compound & case & method & remark & core-level Ga 2p binding-energy shift (relative to the mean line inside the β-Ga2O3 without the defect) [eV] \\
\hline
amorphous Al$_{2}$O$_{3}$ on ($\bar{2}$01) β-Ga$_{2}$O$_{3}$ & Ga atom (bonded to 4 O at 1.81 to 1.95 Å; 2.4 Å from the defect's centre; 4.0 Å into the β-Ga2O3 from the interface) at interstitial H (charge +1; 4.0 Å into the β-Ga2O3 from the interface) in a stack & r²SCAN ΔSCF on HSE06 geometries & atoms' shifts narrowly missed their lab check; one small model of the interface; the glass has partly ordered & 0.67 \\